Calculated properties

rev-vdW-DF2//r²SCAN+rVV10 gives the reaction Al* + 3 HCl(g) + 2 PMe3(g) → Al vacancy holding 3 H + AlCl3(PMe3)2(g) at a top Al atom (originally bonded to 3 O) on clean (0001)-oriented α-Al₂O₃ slab (1.37 nm² cell) (remark: not checked against measurements) an energy of the overall reaction per atom removed of -3.48 eV.

rev-vdW-DF2//r²SCAN+rVV10 predicts that the reaction Al* + 3 F* + 3 CH4(g) → Al vacancy + Al(CH3)3(g) + 3 HF(g) at a top Al atom (originally bonded to 5 F) on 5-fold site of α-AlF₃(011̄2) (1.92 nm² cell) (remark: r2SCAN+rVV10 missed its lab check on which materials etch) has an energy of the overall reaction per atom removed of 10.49 eV.

r²SCAN+rVV10 gives the etch reaction NiCl2(s) + NMe3(g) → NiCl2(NMe3)(g) of bulk NiCl2 [R-3m] an energy of the overall reaction per atom removed of 1.13 eV.

RPBE//r²SCAN+rVV10 predicts that the etch reaction GaF3(s) + 2 Hhfac(g) → GaF(hfac)2(g) + 2 HF(g) of crystalline GaF₃ [R-3c] (remark: only r2SCAN+rVV10 has a lab check's verdict) has an energy of the overall reaction per atom removed of 0.76 eV.

ωB97M-V//r²SCAN+rVV10 predicts that the reaction Zr* + 4 F* + HNMe2(g) → Zr vacancy + ZrF3(NMe2)(g) + HF(g) at a top Zr atom (originally bonded to 6 F) on β-ZrF₄ (1̄11) facet (1.80 nm² cell) (remark: r2SCAN+rVV10 missed its lab check on which materials etch) has an energy of the overall reaction per atom removed of 3.89 eV.

rev-vdW-DF2//r²SCAN+rVV10 predicts that the reaction Hf* + 4 F* + 3 Ga(NMe2)3(g) → Hf vacancy + HfF(NMe2)3(g) + 3 GaF(NMe2)2(g) at a top Hf atom (originally bonded to 6 F) on HfF₄ (100) surface (1.52 nm² cell) (remark: r2SCAN+rVV10 missed its lab check on which materials etch) has an energy of the overall reaction per atom removed of 3.92 eV.

ωB97M-V//r²SCAN+rVV10 gives the reaction Zn* + 2 Cl* + H(Me2amd)(g) → Zn vacancy + ZnCl(Me2amd)(g) + HCl(g) (Me2amd = N,N'-dimethylacetamidinate) at a top Zn atom (originally bonded to 4 Cl) on δ-ZnCl₂ (100) slab (1.82 nm² cell) (remark: r2SCAN+rVV10 missed its lab check on which materials etch) an energy of the overall reaction per atom removed of 3.04 eV.

HSE06-D3(BJ)//r²SCAN+rVV10 predicts that the reaction Hf* + 4 F* + TMEDA(g) → Hf vacancy + HfF4(TMEDA)(g) (TMEDA = tetramethylethylenediamine) at a top Hf atom (originally bonded to 6 F) on amorphous HfF4 (1.39 nm² cell) (remark: not checked against measurements; one site of one small amorphous model) has an energy of the overall reaction per atom removed of 0.80 eV.

HSE06-D3(BJ)//r²SCAN+rVV10 gives the reaction Hf* + 4 CH3SH(g) → Hf vacancy holding 4 H + Hf(SCH3)4(g) at a top Hf atom (originally bonded to 6 O) on clean (1̄11) facet of m-HfO₂ (1.31 nm² cell) (remark: r2SCAN+rVV10 missed its lab check on which materials etch; the last uptake includes an O atom's return to its site) an energy of the overall reaction per atom removed of 1.14 eV.

ωB97M-V//r²SCAN+rVV10 predicts that the reaction In* + 3 F* + 3 CH3OH(g) → In vacancy + In(OCH3)3(g) + 3 HF(g) at a top In atom (originally bonded to 3 O and 3 F) on fluorinated (111)-oriented slab of bixbyite In₂O₃ with 3.4 × 10¹⁴ fluorine atoms per cm² (1.78 nm² cell) (remark: r2SCAN+rVV10 missed its lab check on which materials etch) has an energy of the overall reaction per atom removed of 7.76 eV.

r²SCAN+rVV10 gives the etch reaction ScF3(s) + 3 HBr(g) → ScBr3(g) + 3 HF(g) of crystalline ScF₃ [Pm-3m] an energy of the overall reaction per atom removed of 4.05 eV.

RPBE//r²SCAN+rVV10 gives the etch reaction Ru(s) + 2 Hhfac(g) → Ru(hfac)2(g) + H2(g) of bulk Ru [P63/mmc] (remark: only r2SCAN+rVV10 has a lab check's verdict) an energy of the overall reaction per atom removed of 2.15 eV.

RPBE//r²SCAN+rVV10 predicts that the reaction In* + 3 F* + 3 Si(CH3)3(OCH3)(g) → In vacancy + In(OCH3)3(g) + 3 SiF(CH3)3(g) at a top In atom (originally bonded to 6 F) on InF₃ (011̄2) surface (1.17 nm² cell) (remark: r2SCAN+rVV10 missed its lab check on which materials etch) has an energy of the overall reaction per atom removed of 2.65 eV.

rev-vdW-DF2//r²SCAN+rVV10 gives the reaction La* + 3 Cl* + PMe3(g) → La vacancy + LaCl3(PMe3)(g) at a top La atom (originally bonded to 8 Cl) on LaCl3(10-10) (1.96 nm² cell) (remark: not checked against measurements) an energy of the overall reaction per atom removed of 3.31 eV.

ωB97M-V//r²SCAN+rVV10 predicts that the reaction La* + 3 F* + SiCl4(g) → La vacancy + LaF2Cl(g) + SiFCl3(g) at a top La atom (originally bonded to 9 F) on LaF3(0001) (1.33 nm² cell) (remark: r2SCAN+rVV10 missed its lab check on which materials etch) has an energy of the overall reaction per atom removed of 5.97 eV.

ωB97M-V//r²SCAN+rVV10 gives the etch reaction YF3(s) + 3 C2H6(g) → Y(C2H5)3(g) + 3 HF(g) of bulk YF3 [Pnma] (remark: only r2SCAN+rVV10 has a lab check's verdict) an energy of the overall reaction per atom removed of 13.01 eV.

HSE06-D3(BJ)//r²SCAN+rVV10 predicts that the reaction Y* + 3 F* + 2 Hhfac(g) → Y vacancy + YF(hfac)2(g) + 2 HF(g) at a top Y atom (originally bonded to 3 O and 3 F) on fluorinated (111)-oriented slab of bixbyite Y₂O₃ with 3.1 × 10¹⁴ fluorine atoms per cm² (1.94 nm² cell) (remark: r2SCAN+rVV10 missed its lab check on which materials etch) has an energy of the overall reaction per atom removed of 7.13 eV.

rev-vdW-DF2//r²SCAN+rVV10 predicts that the etch reaction 1/2 Ga2O3(s) + 3 CF3COOH(g) → Ga(CF3COO)3(g) + 1.5 H2O(g) of bulk Ga2O3 [C2/m] (remark: only r2SCAN+rVV10 has a lab check's verdict) has an energy of the overall reaction per atom removed of 0.55 eV.

rev-vdW-DF2//r²SCAN+rVV10 predicts that the etch reaction MgCl2(s) + 2 Hhfac(g) → Mg(hfac)2(g) + 2 HCl(g) of bulk MgCl2 [R-3m] (remark: only r2SCAN+rVV10 has a lab check's verdict) has an energy of the overall reaction per atom removed of 1.05 eV.

HSE06-D3(BJ)//r²SCAN+rVV10 predicts that the reaction Zr* + 4 F* + 3 SiH4(g) → Zr vacancy + ZrH3F(g) + 3 SiH3F(g) at a top Zr atom (originally bonded to already come out onto the surface, 6.4 Å from its site, and has 6 F) on fluorinated m-ZrO₂(1̄11), F areal density 18.0 × 10¹⁴ cm⁻² (in a rebuilt form of the surface, 1.33 nm² cell) (remark: r2SCAN+rVV10 missed its lab check on which materials etch; the surface has many rebuilt forms, and lower ones may exist; the surface is metastable, as it has a lower form) has an energy of the overall reaction per atom removed of 6.01 eV.

ωB97M-V//r²SCAN+rVV10 predicts that the reaction Sn* + 4 F* + TMEDA(g) → Sn vacancy + SnF4(TMEDA)(g) (TMEDA = tetramethylethylenediamine) at a top Sn atom (originally bonded to 6 F) on SnF₄ (001) surface (1.65 nm² cell) (remark: not checked against measurements) has an energy of the overall reaction per atom removed of 1.69 eV.

rev-vdW-DF2//r²SCAN+rVV10 predicts that the reaction Ir* + HCOOH(g) → Ir(HCOO)(g) + 0.5 H2(g) at the added Ir atom (originally bonded to 3 Ir) on Ir(111) with an adatom (1.59 nm² cell) (remark: not checked against measurements; another spin state is close in energy; its electronic state is in doubt) has an energy of the overall reaction per atom removed of 4.86 eV.

ωB97M-V//r²SCAN+rVV10 predicts that the reaction Ba* + 2 F* + Al(CH3)3(g) → Ba vacancy + BaF(CH3)(g) + AlF(CH3)2(g) at a top Ba atom (originally bonded to 7 F) on BaF₂ (111) surface (1.48 nm² cell) (remark: r2SCAN+rVV10 missed its lab check on which materials etch) has an energy of the overall reaction per atom removed of 6.94 eV.